Simulation summary

## double perovskite CoLa2O6Ru
r2SCAN results
V/N: 12.4 Å³ per atom

## Co2CrSi (#139)
PBE results
V/N: 11.0 Å³ per atom

## VFeCoBe (R-3m)
PBEsol results
V/N: 9.9 Å³ per atom

## Ca2Mn3Si5N10 (P1)
r2SCAN results
V/N: 11.3 Å³ per atom